Computed values

Crystal	Symmetry	System	Theory	Result
SrPb2I6	P-31m	-	HSE06	calculated minimum vertical gap between the valence and conduction bands 3.47 eV
CrF3	Fd-3m	-	constrained RPA (on PBEsol's bands without spin)	U_cRPA (frontier d bands) 4.6 eV; Hund's exchange JH of the frontier d bands from constrained RPA 0.49 eV; U/W (cRPA, frontier d bands) 4.34; energy needed to transfer an electron from one ion to another, normalized by its orbitals' broadening from hopping 5.22
CsFe2F5	I4/mmm	-	r²SCAN+U	largest atomic magnetic moment 3.41 Bohr magnetons; saturation magnetic polarisation Js 0.00 T; magnetic energy difference ΔE = E_other − EFM (lowest-energy other order) -30 meV per magnetic atom
TbNiSb2	P4/nmm	-	r2SCAN	ΔEf -0.77 eV/atom
Fe(OH)3	Cc	-	r²SCAN+U+rVV10, at 0 K, by one route	spontaneous polarisation 51.8 μC/cm2
Ti5GaSb2	I4/mcm	-	PBEsol+DMFT at 600 K with a fixed double counting, paramagnetic	DMFT-calculated electronic gap of the paramagnet 0.0 eV; DMFT mass enhancement 1.2; Sommerfeld parameter γ per f.u. in dynamical mean-field theory (DMFT) 16.2 mJ/(mol K²); maximum root-mean-square z component of the instantaneous local moment in DMFT 1.68 Bohr magnetons; largest long-time local moment (z component, paramagnetic DMFT) 0.2 Bohr magnetons
Ba3Be2Si2O9	C2	temperature: 1200	PET-MAD	mean linear thermal expansion coefficient from 300 to 1200 K by molecular dynamics with a universal interatomic potential 13.7 ppm/°C
CsFe2TeSe2	Cmcm	-	r²SCAN+rVV10	volumetric mass density 5.04 g/cm^3; energy relative to the most stable decomposition products 0 meV/atom; cohesive energy Ec 3.81 eV/atom